monoclinic aluminum orthoniobate by PBEsol → theoretical smallest valence-to-conduction band gap at the same k-point 3.843 eV
triclinic Ba₂PN₃ (#2), (001) surface plane, 12.5-Å-thick slab by HSE06 → theoretical smallest valence-to-conduction band gap at the same k-point 2.888 eV
Cu2O (Pn-3m), (311) surface, 3.8 Å film by HISS → theoretical smallest valence-to-conduction band gap at the same k-point 1.903 eV [experiment: bulk Cu2O (Pn-3m): band gap = 2.1 eV (direct)]
monoclinic HgZnS₂ (#8) by HISS → theoretical smallest valence-to-conduction band gap at the same k-point 1.962 eV
monoclinic Cs₃BAs₂ (#15), (110) surface plane, 20.2-Å-thick slab by PBEsol → theoretical smallest valence-to-conduction band gap at the same k-point 1.444 eV
Cd4ZnSTe4 (R3m), (11-20) surface, 6.6 Å film by LDA → theoretical smallest valence-to-conduction band gap at the same k-point 1.585 eV
monoclinic CaZnAs (#12), (001) surface plane, 12.7-Å-thick slab by PBEsol → theoretical smallest valence-to-conduction band gap at the same k-point 1.003 eV
Ge5S2SeTe2 (Cm), (010) surface, 7.9 Å film by HISS → theoretical smallest valence-to-conduction band gap at the same k-point 1.083 eV
Mo2SSeTe2 (C2/m) by GW (G₀W₀@r2SCAN) → theoretical smallest valence-to-conduction band gap at the same k-point 1.551 eV
rhombohedral zirconium disulphide (#166), two-dimensional crystal, 1-layer-thick film by HISS → theoretical smallest valence-to-conduction band gap at the same k-point 3.103 eV, harmonic mean of the directional hole effective masses 0.282 mₑ
monoclinic Pb₂Cd₂S₃Te (#8), (010) surface plane, 4.1-Å-thick slab by GAM (remark: doubtful: the cells may differ in a second way, such as a distortion that only some of them made, so their differences needn't come from the stated change) → theoretical smallest valence-to-conduction band gap at the same k-point 2.501 eV
LaOH (R-3m) by HISS → theoretical smallest valence-to-conduction band gap at the same k-point 5.345 eV